Computed values

Crystal & Case & Theory & Remark & ΔΦ$_{Bn}$ (top interface, vs. stoichiometric interface) [eV] \\
\hline
shorted FeCAP made of (111)-oriented Pca21 Hf$_{0.5}$Zr$_{0.5}$O$_2$ and Ru(0001) electrodes & 6 cation planes thick, ordered alloy, hcp Ru strained to fit the film, abrupt single-domain model, polarization counted from cubic fluorite, with Zn in place of all the outermost cations and 1 O removed for each outermost cation at its top interface, polarized toward the top interface & LDA on r2SCAN+rVV10 geometries & not checked against measurements & 0.56 \\
a shorted capacitor of wurtzite AlN (0001) between Ru(0001) electrodes & 8 cation planes thick, hcp Ru strained to fit the film, abrupt single-domain model, with 1 N added for each outermost cation at its top interface, polarized toward the top interface & TASK on r2SCAN+rVV10 geometries & not checked against measurements; sensitive to the k-mesh in the reference capacitor & 0.12 \\
a shorted capacitor of polar (Pca21) Hf0.5Zr0.5O2 (111) between Pt(111) electrodes & 6 cation planes thick, ordered alloy, fcc Pt strained to fit the film, abrupt single-domain model, polarization counted from cubic fluorite, with 1 O added for each outermost cation at its top interface, polarized toward the top interface & r2SCAN+rVV10 & not checked against measurements; an electrode reconstructed; an electrode reconstructed in the reference capacitor & 0.95 \\
shorted metal-ferroelectric-metal structure of Pca2_1 Hf$_{0.5}$Zr$_{0.5}$O$_2$(001) with N-terminated TiN(111) as top and bottom electrodes & 8 cation planes thick, ordered alloy, rock-salt TiN strained to fit the film, abrupt single-domain model, polarization counted from cubic fluorite, with 1 O added for each outermost cation at its top interface, polarized away from the top interface & PBEsol on r2SCAN+rVV10 geometries & not checked against measurements; an electrode reconstructed; sensitive to spin; an electrode reconstructed in the reference capacitor & 0.96 \\
wurtzite Al$_{0.67}$Sc$_{0.33}$N(0001) film sandwiched between two Mo(110) electrodes under short-circuit boundary conditions & 8 cation planes thick, ordered alloy with zigzag chains of the rarer cation, bcc Mo strained to fit the film, single domain, with Mg in place of all the outermost cations at its top interface, polarized away from the top interface & PBEsol on r2SCAN+rVV10 geometries & not checked against measurements & 0.50 \\
(0001)-oriented wurtzite Al$_{0.67}$Sc$_{0.33}$N between short-circuited titanium-terminated TiN(111) electrodes & 8 cation planes thick, ordered alloy with zigzag chains of the rarer cation, rock-salt TiN strained to fit the film, single domain, with Ga in place of all the outermost cations at its top interface, polarized toward the top interface & PBEsol on r2SCAN+rVV10 geometries & not checked against measurements; the electrode is strained by up to 5.6%; an interface reacted & -1.09 \\